Crystal	Space group	Theory	Result
tetragonal Gd₄Ni₃Bi₈	P4̄2m, #111	r2SCAN	magnetic moment per atom 0.00 μB/atom
monoclinic IrO₂(OH)	C2/c, #15	r2SCAN	ρ 9.01 g cm⁻³; cohesive energy of the solid 4.41 eV/atom; electronic density of states at the Fermi level N(E_F) 0.457 per eV per atom
MgHg4Te5	I-4m2	HSE06	calculated band gap 0.43 eV
monoclinic YTe₂	C2/m, #12	HSE06	calculated band gap 1.52 eV